Computed values

Q: What does HSE06 give for a thin film exposing the (10-10) face of PSe2Y3 (~14 Å thick ({211} of the parent cubic lattice), outermost Y replaced by In)?
A: The work function is 4.08 eV.

Q: What does r2SCAN give for the (100) surface of tetragonal UOS (uranium oxysulphide) [#129] (slab thickness = 7.5 Å) (remark: doubtful)?
A: The work function is 4.03 eV.

Task: estimate the PBEsol result for the tetragonal Ag9Cu (110) surface [#123] (slab thickness = 4.1 Å).
Answer: work function 4.61 eV

Task: estimate the PBEsol result for the (100) surface of CuZn3Ga [Cmcm] (6.4 Å film).
Answer: work function 4.60 eV

Task: estimate the HSE06 result for the tetragonal Ni4P2Ti (001) surface [#136] (slab thickness = 5.3 Å).
Answer: work function 4.61 eV

Task: estimate the rev-vdW-DF2 result for the tetragonal GeNi3 (100) surface [#139] (slab thickness = 3.6 Å).
Answer: work function 4.96 eV

Q: What does r²SCAN+SOC give for the monoclinic Ba3Ga2 (110) surface [#15] (slab thickness = 6.1 Å)?
A: The work function is 2.21 eV.

Task: estimate the PBEsol result for the (010) surface of Ti3Ru [Immm] (4.4 Å film).
Answer: work function 4.27 eV

Q: What does HSE06 give for the orthorhombic CuGe2P3 (010) surface [#44] (slab thickness = 11.3 Å)?
A: The work function is 4.94 eV.

Task: estimate the LDA result for the (110) surface of LiScAuAl [F-43m] (6.8 Å film).
Answer: work function 3.33 eV

Task: estimate the PBEsol result for the orthorhombic Mo5V (100) surface [#65] (slab thickness = 8.8 Å).
Answer: work function 4.65 eV

Q: What does HSE06 give for the (010) surface of Ir5Pt [Cmmm] (17.3 Å film)?
A: The work function is 5.82 eV.

Task: estimate the HSE06+D3(BJ) result for an atomically thin sheet of monoclinic MoReS6Ti [#8] (2 layers thick).
Answer: work function 5.62 eV

Q: What does SCAN+rVV10 give for the tetragonal AlAu4 (110) surface [#87] (slab thickness = 10.2 Å)?
A: The work function is 5.31 eV.

Q: What does r2SCAN give for the tetragonal Al5NiPt2Ru2 (110) surface [#123] (slab thickness = 6.4 Å)?
A: The work function is 4.81 eV.

Task: estimate the PBEsol result for the (11-20) surface of Li3SmBi2 [P-3m1] (7.0 Å film).
Answer: work function 4.07 eV

Task: estimate the WC result for the cubic CoCrMnSi (110) surface [#216] (slab thickness = 4.0 Å) (remark: doubtful: the run may have ended in a false, metastable or unconverged electronic or spin state).
Answer: work function 4.57 eV

Q: What does HSE06 give for the (10-10) surface of Ti6N2O [P-31m] (13.4 Å film)?
A: The work function is 2.97 eV.

Q: What does r2SCAN give for the tetragonal Ag5Cu (110) surface [#123] (slab thickness = 4.0 Å) (remark: doubtful)?
A: The work function is 4.47 eV.

Q: What does HSE06 give for the cubic BaInSr (110) surface [#216] (slab thickness = 5.8 Å)?
A: The work function is 2.54 eV.

Task: estimate the HSE06 result for niobium incorporated on the tantalum sublattice (next to 13 Ta and 1 Te) in a sheet of Ta5Te2 (1-in-20 replacement).
Answer: work function 3.77 eV

Task: estimate the HISS result for the orthorhombic NZnZr2 (100) surface [#63] (slab thickness = 4.9 Å).
Answer: work function 3.33 eV

Q: What does LDA give for the tetragonal CaNi4Sn2 (101) surface [#140] (slab thickness = 13.6 Å)?
A: The work function is 4.10 eV.

Q: What does BEEF-vdW give for the cubic CoMnRhTi (110) surface [#216] (slab thickness = 6.3 Å)?
A: The work function is 4.69 eV.